Simulation summary

Formula; Space group; Case; Functional; Remark; Result
Cu; Fm-3m; cleavage along a (111) plane doped with W at Cu sites, 4.52 W per nm² or 1 per 4 primitive cells of the plane, neutral cell, cut between atomic planes 2.06 Å apart; RPBE on rescaled r2SCAN geometries; the same calculation in r2SCAN missed its lab check; "segregation energy per W atom from the bulk to the relaxed fracture surface (negative for an embrittler) 0.53 eV; relative change in relaxed work of separation with respect to the pure crystal 16.2 %"
one Au atom on free-standing monolayer 1H-WSe2 with one W vacancy; -; at its deepest site; r2SCAN+rVV10; -; "z (mid-plane of the sheet = 0) 0.10 Å; q_Bader(Au) 0.06 e; local magnetic moment on the Au atom from Hirshfeld partitioning 0.15 μB; total magnetisation 3 μB; shortest Au–Se distance d_min 2.47 Å; shortest Au–W distance d_min 2.93 Å"
O vacancy near the interface of monoclinic HfO2(001) on amorphous SiO2; -; 1.7 Å into the monoclinic HfO2 from interface 2, at a site bonded to 3 Hf; DFT-r2SCAN; "one site in one model; not converged with the cell's size; the same calculation in HSE06 missed its lab check"; U_eff (q = +1) 0.06 eV
InGaZnO4 (amorphous, quench rate = 270 K/ps); -; "O atom (bonded to 1 In, 1 Ga and 2 Zn; 3.51 Å from the defect) at an O vacancy (charge 0; the missing O was bonded to 2 In and 2 Zn; nearest metals Zn at 1.7 Å, In at 1.9 Å, In at 2.1 Å, Zn at 2.6 Å and Zn at 3.2 Å)"; HSE06 on r2SCAN geometries; "such values missed their lab check; a learned potential made the glass"; ¹⁷O quadrupolar coupling constant C_Q 2.88 MHz
clean (0001)-oriented α-Al2O3 surface; -; Si atom (bonded to 3 H and N, and to O of the surface) of intact adsorbed trisilylamine, coverage 0.73 per nm²; PBEsol ΔSCF on r2SCAN+rVV10 geometries; "its lab check passed, but had no case like this; at best metastable, as a reacted form is lower"; Si 2p3/2 core-electron binding energy (CEBE) from the adsorbate-free substrate's vacuum level on a scale anchored to one measured line 106.87 eV
clean Ir(111); -; "surface Ir atom (bonded to 9 Ir, and to Cr of the adsorbate; level with the adsorbate-free surface's top heavy atom; one of 2 alike) beside reacted Cr(CO)6 (split into C4CrO4 (on Ir) and 2 × CO (on Ir)), coverage 0.98 per nm²"; PBEsol ΔSCF on r2SCAN+rVV10 geometries; "its lab check passed, but had no case like this; other products may be lower"; "BE(Ir 4f7/2) relative to the Fermi edge with single-line experimental calibration 60.41 eV; EB(Ir 4f7/2) − EB(substrate Ir 4f7/2) -0.40 eV"
the reaction Ta(CH3)2Cl2* → Ta(CH3)2Cl* + Cl* on N-terminated ε-TaN(10-11); -; -; r2SCAN+rVV10//rev-vdW-DF2; the same calculation in rev-vdW-DF2 missed its lab check; transition-state energy relative to the adsorbed reactant 0.14 eV
the reaction SiHCl3* → SiCl3* + H* on Si/Ti-terminated C54-TiSi2(131) (axes a < b < c); -; -; harmonic transition-state theory on rev-vdW-DF2; "this method missed its lab check on barriers; further bonds break past the saddle"; "200 °C forward rate constant, log10(k/s⁻¹) 12.4; 300 °C forward rate constant, log10(k/s⁻¹) 12.5; 400 °C forward rate constant, log10(k/s⁻¹) 12.6; log10 of the reverse reaction rate per site in s⁻¹ at unit coverages and 300 °C 0.7; log10 γ at 300 °C, γ = reaction probability per gas-surface collision 0.0"
AlN; -; C at the N position, charge 0, spin 1/2, about Cs symmetry, nucleus: Al with 4 N at 1.89 to 1.91 Å, 2.98 Å from the atom with the most spin; PBEsol on HSE06 geometries; the isotropic part lacks core polarization; "²⁷Al isotropic hyperfine coupling constant 6.24 MHz; b(²⁷Al) = (A∥ − A_iso)/2 0.43 MHz"
amorphous SiO2 with a surface OH density of 4.1 nm⁻²; -; "C atom (in C4H8O; bonded to H, O and C, and to O of the surface) of reacted butanal (inserted into a surface Si-O bond), coverage 0.69 per nm²"; HSE06 ΔSCF on r2SCAN+rVV10 geometries; "its lab check passed, but had no case like this; one small patch, and a learned potential made the glass; the surface is metastable, as it has a lower form; other products may be lower"; C 1s core-electron binding energy (CEBE) from the adsorbate-free substrate's vacuum level on a scale anchored to one measured line 294.14 eV
Ni-for-Si substitution at the (011) twin interface in MnP-type NiSi; -; one antisite atom per 0.66 nm²; DFT-PBEsol; not checked against measurements; solute segregation energy to the energetically preferred site from a substitutional site in bulk NiSi (negative if bound) 0.09 eV
polar orthorhombic (Pca21) Hf0.5Zr0.5O2 with Ca on 6.25% of the cation sites and compensating vacancies on 3.12% of the O sites; -; (001) film at 0% biaxial strain, one quasi-random Hf15Zr15Ca2O62 cell; r2SCAN+rVV10; -; "mass density 7.848 g/cm^3; effective polar-mode frequency 301 cm^-1"
second transition state in the aqueous cleavage of the Si-O bond of SiF3-OPO(OH)2 (a cluster model of phosphosilicate glass) by HF; -; "3 further explicit waters, etchant at 1 mol/L, associative path; at this point: Si-O forms"; ωB97M-V/SMD//B3LYP-D4; -; "Wiberg bond index of the Si–O bond to the leaving group 0.59; IAO charge on the central Si atom 2.05 e; leaving-oxygen IAO charge -0.97 e; Wiberg index for the partially formed Si-O bond 0.05"
clean W(110); -; "reaction [C5H14NSi]* + Hf(OiPr)4 → OiPr* + [C5H14NSi]Hf(OiPr)3* (Hf(OiPr)4 = tetraisopropoxohafnium) at a full inhibitor layer of (dimethylamino)trimethylsilane (bound by SiMe3(NMe2) → SiC5H14N* + ½ H2; 2.0 per nm²), 1.48 nm² cell, gas at 10 Pa"; transition-state theory on optB88-vdW//r2SCAN+rVV10; "not checked against measurements; with estimated vibrations"; log10 of the forward rate constant from the adsorbed state (s⁻¹) at 250 °C -11.7
Ru; P63/mmc; (01-12) surface plane, 15.8 Å slab, relaxed in the 1×1 cell, cut between atomic planes 0.53 Å apart, for the Ru atom 1.42 Å below the outermost atom; DFT-r2SCAN; -; "outward relaxation relative to the bulk-terminated position 0.01 Å; magnitude of the lateral shift from the unrelaxed bulk position 0.02 Å; partial charge from Bader analysis -0.01 e; shortest Ru-Ru interatomic distance 2.594 Å"
substitutional N at the O site in amorphous Ga2O3; -; charge +1, as N bonded to an O, with O bonded to Ga at 1.87 Å, and N bonded to Ga at 1.92 Å, Ga at 1.98 Å, Ga at 2.00 Å; DFT-r2SCAN; a learned potential made the glass; "O-N bond length 1.500 Å; highest harmonic vibrational frequency of the defect atoms (host fixed) 825 cm^-1; Bader charge on that O atom -0.83 e; Bader charge on that N atom -0.94 e"
amorphous InGa3Zn2O8 with an amorphous Al2O3 overlayer; -; "Zn atom (bonded to 3 O at 1.92 to 2.00 Å; 6.2 Å into the amorphous InGa3Zn2O8 from the interface) in a stack"; HSE06 ΔSCF; "atoms' shifts narrowly missed their lab check; one small model of the interface"; Zn 2p chemical shift from the average binding energy in the bulk-like region of the amorphous InGa3Zn2O8 0.75 eV
amorphous In-Ga-Zn oxide (In:Ga:Zn = 1:3:2); -; O atom (bonded to 1 Ga and 2 Zn at 1.81 to 1.88 Å), defect-free, quenched sample 4; HSE06 on r2SCAN geometries; "such values missed their lab check; a learned potential made the glass"; ¹⁷O quadrupolar coupling constant C_Q 5.17 MHz
HF attack on a Si(OH)3-OSiH3 cluster representing SiO2 with Si–O bond rupture in aqueous medium; -; 1 further explicit water, etchant at 1 mol/L, associative path; ωB97M-V/SMD//B3LYP-D4; this method missed its lab check; "Gibbs free energy of activation ΔG‡ at 25 °C for the greatest climb from the reactants or any previously reached minimum 73.0 kJ/mol; base-10 logarithm of the per-bond Eyring rate in s⁻¹ at 25 °C and an etchant concentration of 1 mol L⁻¹ 0.0; Eyring log(k2/M⁻¹ s⁻¹) per bond at 25 °C and infinite dilution 0.0"
Zr2Si; I4/mcm; (111) top surface, current along [10-1], single crystal with fully diffuse surfaces; r2SCAN + a Boltzmann size-effect model; "not checked against measurements; its bulk resistivity comes from a calculation that missed its lab check"; "line resistivity at 295 K (5 nm CD, aspect ratio 1) 68.9 μΩ cm; line resistivity at 295 K (10 nm CD, aspect ratio 1) 46.7 μΩ cm; line resistivity at 295 K (20 nm CD, aspect ratio 1) 35.0 μΩ cm"
ZrO2 glass; -; one Kr atom, at one cell's lowest site, centred 2.26 Å from the nearest atom of the undisturbed glass, closest contact Kr to O 2.53 Å, at rest; r2SCAN+rVV10; "a learned potential made the glass; bonds of the glass change"; "q_Bader(Kr) 0.01 e; Δr_max of the host atoms 0.49 Å; glass-network distortion energy ΔE_dist 0.60 eV"
the reaction Mo(C6H6)(NH2)* → Mo(NH2)* + C6H6* on Mo/N-terminated β-Mo2N(001); -; -; harmonic transition-state theory on r2SCAN+rVV10//rev-vdW-DF2; "the same calculation in rev-vdW-DF2 missed its lab check on barriers; DFT didn't follow the whole path"; "200 °C forward rate constant, log10(k/s⁻¹) 3.6; 300 °C forward rate constant, log10(k/s⁻¹) 5.2; 400 °C forward rate constant, log10(k/s⁻¹) 6.4; log10 of the reverse reaction rate per site in s⁻¹ at unit coverages and 300 °C 1.4"
beta-Si3N4; -; Ge at the Si position adjacent to a N monovacancy, charge +1, on the N site with 3 Si at 1.73 to 1.74 Å; DFT-r2SCAN; the vacancy's electrons may be shared out unevenly; "net atomic charge from Bader analysis for one Si atom 2.1 Å from the center of the defect 2.51 e; average partial charge from Bader analysis of 3 nitrogen atoms 2.3 Å away from the defect center -2.10 e; average partial charge from Bader analysis of 2 nitrogen atoms 2.9 Å away from the defect center -2.31 e; average partial charge from Bader analysis of 2 nitrogen atoms 3.0 Å away from the defect center -2.33 e; average partial charge from Bader analysis of 2 silicon atoms 3.1 Å away from the defect center 3.09 e; net atomic charge from Bader analysis for one Si atom 3.2 Å from the center of the defect 3.11 e"
gas-phase fragmentation of the TiF(OH)⁻ anion to TiF⁻ and neutral OH; -; -; ωB97M-V//ωB97X-D3(BJ); not checked against measurements; dissociation energy at 0 K 4.99 eV